La2S2HF (P-6m2), on the lattice of La2Se2HF
functional: rSCAN
hole mass (harmonic mean over directions): 1.101 m_e

indium sulfide (InS) (Pnnm), +1.5% uniaxial strain along [001], other dimensions held
functional: r2SCAN50
remark: doubtful: a control may not isolate what it is meant to, or may not be quite as described
theoretical band gap: 4.85 eV
lab value: unstrained InS (β, orthorhombic, Pnnm): band gap 2.07 eV (indirect)

SnCdCu₂S₃Se (Cc)
functional: MACE-MPA-0 (machine-learned potential)
volume: 22.7 Å³ per atom

Mn-Au-Li compound MnAuLi (I4mm), spins parallel
functional: r²SCAN
net magnetic moment: 1.41 μB per atom